First-principles data

Formula & Symmetry & Case & Theory & Remark & Result \\
\hline
h-BN & P63/mmc & Ni on B's site, in the growth that favours it most, with chemical potentials relative to the elements of 0 eV for Ni and -1.77 eV for B & r2SCAN+rVV10 with HSE06 band edges & not converged with the cell's size; an unsure finite-size correction; not checked against measurements & defect formation energy ΔHD,q (q = -3, EF = EV) 19.22 eV \\
butanal adsorbed on amorphous SiO2 with 2.1 OSiMe3 and 2.1 OH per nm² & - & non-dissociative adsorption, θ = 0.69 nm⁻² & ωB97M-V//r2SCAN+rVV10 & not checked against measurements; one small patch, and a learned potential made the glass; the surface is metastable, as it has a lower form; at best metastable, as a reacted form is lower in r2SCAN+rVV10 & adsorption energy, negative when adsorption is favourable -0.78 eV \\
gas-phase DEA reaction IrOF + e⁻ → IrO⁻ + F & - & - & r2SCAN-D4//ωB97X-D3(BJ) & not checked against measurements & minimum energy thermochemically required for the reaction at 0 K 3.21 eV \\
c-Si & - & complex of a substitutional nitrogen impurity and a substitutional zinc impurity (N_Si–Zn_Si), lowest-energy configuration for each charge state & HSE06 & - & lowest principal value of the elastic dipole tensor for q = -1, EF = E_VBM (positive = expansive) -14.0 eV; intermediate principal value of the elastic dipole tensor (positive = expansive) for charge state -1, Fermi level at the VBM -14.0 eV; P1 in the -1 charge state for EF = Ev (elastic dipole principal values ordered P1 ≥ P2 ≥ P3, positive for dilatation of the crystal) -8.0 eV \\